r2SCAN+rVV10 gives β-copper gallium oxide a calculated Kane energy at the minimum direct band gap of 0.03 eV.

DD-r2SCANH with spin-orbit coupling gives La$_{2}$NI$_{2}$Br (space group Ibam) a DD-r2SCANH minimum direct gap minus fundamental gap of 0.00 eV.

r2SCAN+rVV10, for the best-conducting or the mean polarisation predicts that Sn$_{4}$RhLiNa$_{2}$ (space group P4/mmm) (remark: above a zero of ε1 at 1.26 eV that is too damped to count) has an E$_{pl}$ of the lowest plasmon mode (best-conducting or average polarization) of 13.77 eV.

r2SCAN+rVV10 gives Cs3VS4 (space group I-43m) a calculated direct gap E$_{g}$^dir of 2.09 eV.

r2SCAN+rVV10 gives SnCaS$_{2}$ (space group P4/nmm) a calculated direct gap E$_{g}$^dir of 0.56 eV.

HSE06+D3 gives SnAl$_{2}$Sb$_{2}$ (space group Pnma) a calculated energy gap of 1.17 eV.

r²SCAN predicts that TaBa$_{2}$TlO$_{6}$ (space group R$\bar{3}$) has a crystal density of 8.39 g/cc and a cohesive energy per atom of 5.79 eV atom⁻¹.

r2SCAN+rVV10 gives cesium tetraiodogallate (CsGaI$_{4}$) (space group I$\bar{4}$) a magnetization M of 0.00 Bohr magnetons per atom.

r2SCAN+rVV10 predicts that CuSb3 (space group R-3m) has a ΔE$_{f}$ of 0.12 eV atom⁻¹.

PET-OMAD, anharmonic (SCPH) (on a structure that the potential relaxed and DFT didn't) gives K2CdF4 (space group I4/mmm) (temperature: 300) a MLIP-based SCPH lowest static phonon frequency of the superlattice at 300 K of -47 cm-1, a lowest static phonon frequency among unit-cell-doubling modes at 300 K from SCPH using a machine-learning interatomic potential of -47 cm-1, a static ω(Γ) of the lowest optical mode, if IR-active, at T = 300 K (SCPH, MLIP) of 57 cm-1 and an anharmonicity measure σ^A at 300 K (SCPH, MLIP) of 0.53.

r²SCAN predicts that AlNb$_{3}$Zr$_{2}$ (space group P6$_{3}$/mmc) (remark: the magnetic order is undecided) has a magnetization M of 0.08 Bohr magnetons per atom.

r2SCAN+rVV10 gives LuTlSe$_{2}$ (space group R$\bar{3}$m) a crystal density of 8.14 g/cc, an energy above the lowest-energy combination of other phases of -72 meV per atom and a cohesive energy per atom of 4.63 eV atom⁻¹.